Computed values

Crystal & Symmetry & System & Theory & Remark & Result \\
\hline
Pd$_3$Ag$_2$Sn & P2/m, #10 & - & rev-vdW-DF2 & doubtful: it includes the strain energy of another functional's geometry & energy of formation -0.20 eV per atom \\
MgLaPdSi$_2$ & I-4m2, #119 & (100)-oriented surface, film 10.4 angstroms in thickness & DFT (PBEsol) & - & surface energy 1.50 J/m² \\
Sn$_6$SiO$_8$ & F-43m, #216 & Mn atom occupying a Sn lattice site, with 8.33% manganese & PBEsol+DMFT & - & largest lasting moment of a d shell in the paramagnet 4.841 μB; largest instantaneous moment of a d shell 4.857 μB \\
Au$_2$Zn$_3$ & P-3m1, #164 & (11-20)-oriented surface, film 8.6 angstroms in thickness & r2SCAN meta-GGA & - & work function 4.59 eV \\
Sr2Au2PAs & P-6m2 & (11-20) surface, 8.8 Å film & r2SCAN+SOC & - & ionization potential 3.77 eV \\
HfZrTiSnS$_8$ & P2/m, #10 & - & rev-vdW-DF2 & - & theoretical band gap 0.00 eV \\
SrAgIn$_2$Sn & I4mm, #107 & (100)-oriented surface, film 9.2 angstroms in thickness & PET-OMat-S (machine-learned potential) & - & surface energy 0.51 J/m² \\
ZrNi4P2 & P42/mnm & (001) surface, 8.9 Å film & r2SCAN meta-GGA & - & work function 4.46 eV \\
Ca$_2$HgBr$_6$ & C2/m, #12 & neutral Ca vacancy, 27 atoms per supercell & DFT-LDA & - & net spin moment of the cell 2 μB; largest spin moment on one atom 0.300 μB \\
HfTi$_3$Al$_2$ & P-3m1, #164 & Pb atom occupying an Al lattice site, 1/12 substitution & DFT (PBEsol) & - & density of states within about 0.4 eV of the Fermi level 0.988 states/eV per atom \\
YPt3As & I4mm & (100) surface, 6.0 Å film & DFT-LDA & doubtful: it includes the strain energy of another functional's geometry & surface energy 1.83 J/m² \\
Zn$_7$Al & C2/m, #12 & neutral Al vacancy, 32 atoms per supercell & r2SCAN meta-GGA & - & mean outward shift of the defect site's first shell of neighbours -0.056 Å; largest shift of a host atom 0.077 Å \\
Ge5Si & P21/m & (010) surface, 8.0 Å film, hydrogen-capped & PET-MAD-S 1.6 (machine-learned potential) & - & surface energy relative to the bulk and H2 molecules 0.393 J/m² \\
Y$_5$HfN$_6$ & C2/m, #12 & (010)-oriented surface, film 5.1 angstroms in thickness & HSE06 hybrid DFT & - & work function 2.19 eV \\
Mg$_2$Fe$_3$P & R-3m, #166 & - & PBEsol+SOC & not the ground state & density of states within about 0.4 eV of the Fermi level 0.804 states/eV per atom; largest spin moment on one atom 1.744 μB; largest orbital moment on one atom, in size 0.050 μB \\
Co$_3$Ni$_3$Cu & P6$_3$/m, #176 & - & HSE06 hybrid DFT & - & density of states within about 0.4 eV of the Fermi level 0.350 states/eV per atom; spin polarisation near the Fermi level -39.74 %; largest spin moment on one atom 2.162 μB \\